First-principles data

We ran DFT (PBEsol) on IrCu2Te6 (No. 162) and found that its formation energy is -0.12 eV/atom.